Calculations on the band of the N-H stretch of NH bonded to Hf and N (one mode per cell) at the reacting site after the step O-HfCl3* + N2H4 → O-HfCl2(NHNH2)* + HCl (earlier: HfCl4 binds at O-H and loses Cl as HCl) on α-cristobalite SiO$_2$(101) surface with 4.9 single silanol groups per nm² (computational cell 1.6 nm² in area) with DFT (PBEsol) (remark: not checked against measurements; the product may have lower forms) yield an IR intensity per cell with the field normal to the surface of 4.4 km/mol.

Calculations on the band of the umbrella of SiH3 bonded to Ge (one mode per cell) at the reacting site after the step SiH3CH3(g) → SiH3* + CH3* (at neighbouring atoms of two dimers in one row (bare Ge and bare Ge)) on Si(001)-(2×1) slab with the remaining surface sites passivated by hydrogen (computational cell 2.4 nm² in area) with DFT (PBEsol) (remark: not checked against measurements; the product may have lower forms) yield an IR intensity per cell with the field normal to the surface of 110 km/mol.